First-principles data

amorphous In-Zn oxide (In:Zn = 1:2), In atom (bonded to 6 O; 3.54 Å from the defect) at an O vacancy with two H 4.3 Å away (charge 0; as two H on metals; the missing O was bonded to 4 In; the metals nearest to the vacant site are In at 2.2 Å, In at 2.7 Å, In at 2.7 Å, In at 2.9 Å and Zn at 3.0 Å) by LAK on r²SCAN geometries (remark: such values missed their lab check, which had only other elements; a learned potential made the glass; includes a lasting rearrangement of the glass) -> C_Q(¹¹⁵In) -123 MHz
AlAs in F-43m, in shear on (110) along [1-10], other stresses relaxed by RPBE -> true shear stress τ at γ = 1.4% 0.39 GPa, true shear stress τ at γ = 3.5% 0.97 GPa, true shear stress τ at γ = 7% 1.90 GPa, true shear stress τ at γ = 10.5% 2.78 GPa, true shear stress τ at γ = 14% 3.57 GPa, true shear stress τ at γ = 17.5% 4.29 GPa
Mo/Ir(111) (single Mo adatom, 0.25 ML S) by PBEsol (remark: not checked against measurements; the adatom is metastable, as it's lower once it enters or rearranges the surface; it may sink or react before it hops; the added element's arrangement is assumed) -> adatom migration barrier for hopping in the most favorable direction 0.952 eV
amorphous oxide with a metal composition of In:Ga:Zn = 2:1:2, In atom (with a share of the trapped electrons; neighbours O at 2.21, 2.22, 2.34 and 2.64 Å; nearest metal Ga at 3.09 Å; 1.89 Å from the defect) at an O vacancy (charge 0; the missing O was bonded to 2 In and 1 Zn; nearest metals In at 1.9 Å, Zn at 2.3 Å, Zn at 2.6 Å, In at 2.7 Å and Zn at 3.2 Å) by r²SCAN ΔSCF (remark: not checked against measurements; a learned potential made the glass; it may ionize in a larger cell) -> In 3d binding energy relative to the average for indium in the defect-free film -0.72 eV
Pb adatom on Cu(110) by RPBE (remark: the same calculation in r2SCAN+rVV10 missed its lab check on barriers) -> adatom migration barrier for hopping in the most favorable direction 0.175 eV, second-lowest directional hopping barrier for surface diffusion 0.891 eV, E_a for exchange with a surface atom 0.363 eV
V_O with 2 F added near the interface of Al2O3 on As-terminated GaAs(001), 1.8 Å from the upper As-terminated (001) face of GaAs, interface 1, into amorphous Al2O3 by HISS (remark: one site in one model; not checked against measurements) -> reaction energy ΔE of passivation by atom exchange with F2 molecules, for a Fermi level in the middle of the GaAs band gap (ΔE < 0 if exothermic) -10.39 eV, passivation reaction energy (negative if exothermic) from 2 HF, releasing H2 (Fermi level at mid-gap of GaAs) -4.31 eV
amorphous indium-gallium oxide (1:5 In:Ga), Ga atom (with a share of the trapped electrons; neighbours O at 1.89, 1.90 and 1.93 Å; nearest metal Ga at 2.56 Å; 1.77 Å from the defect) at an O vacancy (charge 0; the missing O was bonded to 3 Ga; nearest metals Ga at 1.5 Å, Ga at 1.8 Å, Ga at 2.4 Å, Ga at 2.9 Å and In at 3.6 Å) by HSE06 ΔSCF on r²SCAN geometries (remark: not checked against measurements; a learned potential made the glass) -> Ga 2p binding energy relative to the average for gallium in the defect-free film -0.69 eV
OH-terminated amorphous Al2O3 (7.2 OH nm⁻²), surface O atom (bonded to H and 2 Al; donating an H bond to O; 2.5 Å below the adsorbate-free surface's top heavy atom) beside the adsorbed product of the step O-H* + Si2Cl6 → O-Si(SiCl3)Cl2* + HCl (SiCl3 = trichlorosilyl), adsorbed at an areal density of 0.90/nm² by r²SCAN+rVV10 (remark: one small patch, and a learned potential made the glass; the surface is metastable, as it has a lower form; the product may have lower forms) -> bond distance R(O–H) 1.03 angstrom, distance from O to its nearest bonded Al neighbour 1.78 angstrom, maximum O–Al bond length 1.80 angstrom, d(H···O) of the donated H-bond 1.54 angstrom